First-principles data

According to PBEsol, the (221) surface of Nb4CoSi in P4/mcc (no spin) has a work function φ of 4.19 eV.
According to r2SCAN, Pt2B(10-10) in P6_3/mmc has a work function φ of 5.43 eV.
At the PBEsol level, the (010) surface of MgZr8 in Cmcm shows a work function φ of 3.72 eV.
At the r2SCAN level, ZnNi8Si2(011) in Immm (spin-restricted) shows a work function φ of 4.52 eV.
According to r²SCAN+rVV10, the (105) surface of BiZr2O2 in I4/mmm has a work function φ of 4.16 eV.
According to r2SCAN, L10 CuNi(100) in P4/mmm has a work function φ of 4.50 eV.
According to r2SCAN, Ni2Sc3(10-10) in R-3 (spin-restricted) has a work function φ of 3.47 eV.
According to r2SCAN, TaTiC(31-1) in C2/m has a work function φ of 4.46 eV.
According to r2SCAN, Al2UGe(111) in P4/mmm has a work function φ of 3.86 eV.
According to r2SCAN, Zn4Pt2Pr(110) in P4_2/mnm has a work function φ of 4.01 eV.
At the r2SCAN level, Bi3Ba(100) in C2/m shows a work function φ of 3.70 eV.
According to r2SCAN, Al6Fe(201) in Cmcm (spin-restricted) has a work function φ of 4.17 eV.
At the r2SCAN level, the (210) surface of B2 MnNi in Pm-3m shows a work function φ of 4.19 eV.
According to r2SCAN, the (10-12) surface of SrYIn in P63/mmc has a work function φ of 2.88 eV.
At the r2SCAN level, Ga5Au3Dy2(211) in Ibam shows a work function φ of 4.19 eV.
According to r2SCAN, Ga6Pd(350) in Cmcm has a work function φ of 4.23 eV.